{"formula": "Y4La (10-11)", "sg": "R-3m", "case": "9.2-Å-thick slab", "xc": "DFT-PBEsol", "work function [eV]": 3.08}
{"formula": "CuRh3 (100)", "sg": "I4/mmm", "case": "5.6-Å-thick slab", "xc": "DFT-PBEsol", "surface energy [J/m2]": 2.51}
{"formula": "Pd9TaSb2", "sg": "P4/mmm", "case": "Zn-for-Pd substitution (site 1 of 4), 11.1% Zn doping", "xc": "DFT-HSE06", "density of states within about 0.4 eV of the Fermi level [states/eV per atom]": 0.504}
{"formula": "CsCl-type thorium monoantimonide (110)", "case": "13.5-Å-thick slab", "xc": "DFT-PBEsol", "density of states within about 0.2 eV of the Fermi level [states/eV per atom]": 0.975}
{"formula": "ordered MoSe0.5Te1.5", "sg": "P2/m", "case": "nanosheet, 2 layers thick", "xc": "WC", "ionization potential [eV]": 5.09}
{"formula": "MoTa2O6 (001)", "sg": "P42/mnm", "case": "8.5-Å-thick slab", "xc": "DFT-r2SCAN", "surface energy [J/m2]": 2.38}
{"formula": "AlInAsSb (11-20)", "sg": "P3m1", "case": "10.8-Å-thick slab", "xc": "WC", "remark": "doubtful: it includes the strain energy of another functional's geometry", "surface energy [J/m2]": 0.46}
{"formula": "Al2GaBP4 (11-20)", "sg": "P3m1", "case": "7.4-Å-thick slab", "xc": "DFT-r2SCAN", "calculated smallest direct gap [eV]": 1.758}